{"formula": "3-atom Pt cluster on the Pt(111) surface", "case": "lowest flat-lying form", "xc": "r2SCAN+rVV10", "remark": "the program warned about an electronic state", "shortest Pt-Pt distance in the cluster [Å]": 2.55, "shortest bond length to surface Pt [Å]": 2.55, "Bader net charge on the supported cluster (positive = electron-deficient) [e]": -0.15, "total Hirshfeld spin moment of the cluster [μ_B]": 0.0, "adhesion energy from a single-point free-cluster reference at the supported geometry (positive if bound) [eV]": 9.76}
{"formula": "a-InGaZnO₄ at a low density of 5.53 g/cm³", "case": "O atom (bonded to 4 Zn; to 5 Zn without the defect; 3.62 Å from the defect) at an O vacancy (charge +2; the missing O was bonded to 1 In, 2 Ga and 1 Zn; nearest metals In at 2.4 Å, Ga at 2.5 Å, Zn at 2.5 Å, Ga at 2.7 Å and Ga at 3.3 Å)", "xc": "r²SCAN", "remark": "such values missed their lab check; a learned potential made the glass", "¹⁷O C_Q [MHz]": 1.72, "EFG asymmetry parameter η": 0.42}
{"formula": "gas-phase dissociative electron attachment e⁻ + Me2NNH2 → NMe2⁻ + NH2", "case": "parent molecule: 1,1-dimethylhydrazine", "xc": "ωB97M-V//ωB97X-D3(BJ)", "remark": "not checked against measurements", "Eth (thermochemical, 0 K) [eV]": 2.13}
{"formula": "Mo(O)H⁺ formation from gas-phase Mo(O)HCl (e⁻ + Mo(O)HCl → Mo(O)H⁺ + Cl + 2e⁻)", "xc": "CCSD(T)//ωB97X-D3(BJ)", "remark": "not checked against measurements; some of this molecule's thresholds have a large triples correction", "Eth (thermochemical, 0 K) [eV]": 12.51}
{"formula": "Si(100)-(2×1), OH + H on every dimer, non-alternating (all OH on the same side of the dimer row)", "case": "reaction O-H* + MoO2Cl2 → O-MoO2Cl* + HCl (first ligand exchange), 1.18 nm² cell", "xc": "transition-state theory on RPBE//r2SCAN+rVV10", "remark": "r2SCAN+rVV10 missed its lab check on barriers", "log10 of the number of barrier crossings per second per free site from the gas at 1 Torr, 100 °C": -13.2, "log10 of the number of barrier crossings per second per free site from the gas at 1 Torr, 200 °C": -10.5, "log10 of the number of barrier crossings per second per free site from the gas at 1 Torr, 300 °C": -8.6, "log10 of the number of barrier crossings per second per free site from the gas at 1 Torr, 400 °C": -7.3}
{"formula": "Al₂O₃ on SiO₂/Si(001)", "case": "model's only Al atom bonded to six O in the amorphous Al2O3 in a stack", "xc": "PBEsol on HSE06 geometries", "remark": "atoms' shifts narrowly missed their lab check; one small model of the interface; the frozen core made Al's shifts 12% off in test molecules", "initial-state XPS shift of the Al 2p line relative to its mean position within the amorphous Al₂O₃ [eV]": 0.30}
{"formula": "zirconium silicate model compound Si(OH)₃-OZr(OH)₃ undergoing H₃PO₄-facilitated Si–O hydrolysis in water", "case": "3 further explicit waters, etchant at 1 mol/L, associative path", "xc": "ωB97M-V/C-PCM//B3LYP-D4", "remark": "this method missed its lab check; the metal has fewer neighbors than in many solids, so may react far more easily than its film; the metal may hold too few waters; forms with a further bridge, which can be much lower, were left out", "effective activation Gibbs energy at 25 °C (maximum rise above the lowest preceding minimum, reactants included) [kJ/mol]": 96.6, "log10 k (Eyring, per bond, k in s⁻¹, 25 °C, 1 M etchant)": -4.1}
{"formula": "rutile TiO2 with 4 Y for Ti and 2 O vacancies in 8 formula units", "case": "lowest arrangement found, stress-free, space group P1, the ideal rutile cell's axes a ≤ b", "xc": "GGA-PBEsol", "remark": "the same calculation in PBEsol on the r2SCAN+rVV10 structure missed its lab check; the rutile cell is probably only metastable", "high-frequency dielectric constant along a": 4.36, "high-frequency dielectric constant along b": 4.49, "optical permittivity ε∞ along c": 4.56}
{"formula": "HfSiO4", "sg": "I41/amd", "case": "vacancy of O, net spin 1 μB at charge -1 and 0 μB at charge -2", "xc": "HSE", "remark": "one charge is never the lowest (negative U); the spin is unsure; a lower electronic state was found; such values missed their lab check", "luminescence band width at 0 K for capture of a hole by the defect with charge -2 [eV]": 0.51}
{"formula": "the aqueous cleavage of the Si-O bond of Si(NH2)3-OSiH3 (a cluster model of silicon oxynitride) by HF with H3O⁺", "case": "3 further explicit waters, etchant at 1 mol/L, its parts already together, associative path", "xc": "LC-ωPBE-D3(BJ)/SMD//B3LYP-D4", "remark": "this method missed its lab check; probably overstates the barrier, as another protonated group would leave first", "ΔG‡(25 °C, largest rise from reactants or any earlier minimum, incl. off-path) [kJ/mol]": 104.1, "log10 of the Eyring rate constant per bond (s⁻¹) at 25 °C and 1 M preassociated etchant": -5.4}
{"formula": "gaseous HfCl3Br", "case": "name: bromotrichlorohafnium", "xc": "ωB97X-D3(BJ)", "Hf–Cl distance (center to ligand) [Å]": 2.313, "d(Hf–Br) [Å]": 2.460, "Br–Hf–Cl angle [°]": 110, "angle subtended at Hf by two Cl atoms [°]": 109}
{"formula": "gas-phase reaction Ru(chd)(CO)2 + Si(CH3)(OSiH3)3 → Ru(Si(OSiH3)3)(CH3)(chd)(CO)2", "case": "second reactant: a molecular model of a methyl; surface modeled: a low-k organosilicate; chd: 1,3-cyclohexadiene", "xc": "transition-state theory with Eckart tunneling on ωB97M-V//ωB97X-D3(BJ)", "remark": "not checked against measurements", "log10 k_HPL at 100 °C (k in cm³/molecule/s)": -22.0, "log10 k_HPL at 200 °C (k in cm³/molecule/s)": -21.0, "log10 k_HPL at 300 °C (k in cm³/molecule/s)": -20.3, "log10 k_HPL at 400 °C (k in cm³/molecule/s)": -19.8}
{"formula": "isolated O⁰–Cr⁰ atom pair", "case": "lowest electronic state found, spin-unrestricted", "xc": "scalar-relativistic r2SCAN", "Nα − Nβ at R = 0.9 Å": 2, "Nα − Nβ at R = 1 Å": 2, "Nα − Nβ at R = 1.1 Å": 2, "Nα − Nβ at R = 1.2 Å": 4, "Nα − Nβ at R = 1.3 Å": 4, "Nα − Nβ at R = 1.4 Å": 4}
{"formula": "bixbyite In2O3", "sg": "Ia-3", "case": "C on O's site next to Zn on In's site, charge +3, C1 symmetry, local vibrational mode: the 3rd highest of 3, mainly a stretch of Zn-C", "xc": "r²SCAN", "remark": "its lab check passed, but had no case like this", "ν_harm [cm-1]": 773, "harmonic vibrational wavenumber after ¹²C → ¹³C isotopic substitution of the defect's C [cm-1]": 764}
{"formula": "isolated K⁰–Bi⁰ atom pair", "case": "lowest electronic state found, relative to the separate atoms", "xc": "scalar-relativistic PBE0", "remark": "not checked against measurements", "interaction energy ΔE_int at 0.7 Å [eV]": 750.8, "interaction energy ΔE_int at 0.8 Å [eV]": 463.7, "interaction energy ΔE_int at 0.9 Å [eV]": 299.8, "interaction energy ΔE_int at 1 Å [eV]": 199.8}
{"formula": "wet-chemical oxidation of the Ge-Si bond in native-oxide-capped SiGe (Ge(OSiH₃)₃-SiH₃ cluster) by aqueous PAA (peracetic acid)", "case": "3 further explicit waters, etchant at 1 mol/L, multistep oxidation", "xc": "r2SCAN-D4/SMD//B3LYP-D4", "remark": "this method missed its lab check; ωB97M-V's barriers for Ge and SiGe are far above those from measured etch rates", "effective activation Gibbs energy at 25 °C (maximum rise above the lowest preceding minimum, reactants included) [kJ/mol]": 38.3, "log10 k (Eyring, per bond, k in s⁻¹, 25 °C, 1 M etchant)": 6.1}